Calculated properties

a free-standing (101) film of 6 cation layers cut from anatase (I41/amd) TiO2, 2×1 cell, bare, doped with 2 Nd for Ti and 1 O vacancy per 39 Å² cell, dopants in the outermost cation layer by LDA on r2SCAN+rVV10 geometries (remark: the same calculation in r2SCAN+rVV10 missed its lab check) → E_seg (vs. film center, < 0 favorable) -0.418 eV per Nd
a free-standing (101) film of 6 cation layers cut from tetragonal (P42/nmc) Hf0.5Zr0.5O2, indexed on a 3.6 × 3.6 × 5.2 Å cell, Hf and Zr in alternate planes, bare, doped with 2 Nd for Hf and 1 O vacancy per 45 Å² cell, dopants in the outermost cation layer by one-shot HSE06 on r2SCAN+rVV10 orbitals and geometries (remark: the same calculation in r2SCAN+rVV10 missed its lab check; the doped film is only metastable; includes the doped film's leaving its phase with the dopants in the middle) → E_seg (vs. film center, < 0 favorable) -0.432 eV per Nd